TM gives Nb₂Rh₃ [I4/mmm, no. 139] a theoretical band gap of 0.00 eV.
v2-sregTM predicts that ordered Si₀.₃₇₅Ge₀.₆₂₅ [R3m, no. 160] ((0001) plane strained biaxially by -1.5%) has a theoretical band gap of 0.37 eV.
HSE06 predicts that LaMnAl₆ [P4/mmm, no. 123] (alternating spin-up and spin-down (001) planes) has a theoretical band gap of 0.00 eV.
HSE06 gives Ba₂CoNbO₆ [Fm3̄m, no. 225] (with the lattice vectors of Sr₂CoNbO₆) (remark: doubtful: two programs disagree under PBEsol) a theoretical band gap of 3.69 eV.
PBEsol predicts that AuZn₅ [P2₁/m, no. 11] has a theoretical band gap of 0.00 eV.
LDA predicts that HfS₂Br₂ [C2/m, no. 12] (ε_biax = +4.5% in the (001) plane, all other strains zero) has a theoretical band gap of 1.40 eV.
vdW-DF-C09 predicts that RbKSe₅ [Cm, no. 8] has a theoretical band gap of 0.41 eV.
HSE06 predicts that CaLa2SnO6 [R-3] has a theoretical band gap of 5.76 eV.
r2SCAN predicts that double perovskite LiLa₂RuO₆ ((001) plane strained biaxially by -2.4%) has a theoretical band gap of 0.91 eV.
r2SCAN predicts that GeMg₄O₅ [I4/mmm, no. 139] (pressure: 5 GPa) has a theoretical band gap of 0.00 eV.
RS-DDH gives Pb₃SiO₅ [I4/mcm, no. 140] a theoretical band gap of 2.78 eV.
HSE06@PBE gives PtS [P42/mmc] (+0.75% biaxial strain in the (001) plane) a theoretical band gap of 1.59 eV. In experiments on unstrained PtS (P42/mmc), the optical gap is 0.8 eV (300 K, direct).
HSEsol gives ferrocene (C₁₀H₁₀Fe) [P2₁/c, no. 14] (pressure: 3 GPa) a theoretical band gap of 4.89 eV.
r2SCAN-L predicts that Ba₄Pt [Pm3̄m, no. 221] ((001) plane strained biaxially by -0.75%) has a theoretical band gap of 0.00 eV.
HSE06 predicts that ordered PtS₀.₅Se₀.₅ [P4̄m2, no. 115] has a theoretical band gap of 1.36 eV.
HSE06+D3(BJ) predicts that HfVSe₃Te [Pm, no. 6] (spin-polarized, FM) has a theoretical band gap of 0.00 eV.
r2SCAN gives In2GaAlN4 [Amm2] (+1% uniaxial strain along [100]) a theoretical band gap of 1.07 eV.
OFR2 predicts that ordered Hf₀.₅Ti₂.₅C₂ [P3m1, no. 156] (pressure: 12 GPa) has a theoretical band gap of 0.00 eV.
HSE12s predicts that rock-salt HgO (pressure: 4 GPa) has a theoretical band gap of 0.00 eV. Experiment gives HgO (montroydite, Pnma) at ambient pressure a band gap of 1.9 eV.
HSE06+D3 predicts that C₁₄H₂₄Sn₂ [C2/m, no. 12] has a theoretical band gap of 5.72 eV.
LDA predicts that ordered Mg₀.₅Hg₀.₅Te [Fdd2, no. 43] has a theoretical band gap of 0.89 eV.
optPBE-vdW gives brookite TiO₂ [Pbca, no. 61] (under +3.6% shear between [001] and [100]) a theoretical band gap of 2.29 eV. In the lab, unstrained TiO2 (brookite, Pbca) shows a band gap of 3.1 eV.
HSE06 predicts that CaAlCl₅ [C2/c, no. 15] (with the lattice vectors of CaTiCl₅) has a theoretical band gap of 4.90 eV.
PBE0 predicts that AuTlI₄ [C2/m, no. 12] has a theoretical band gap of 1.69 eV.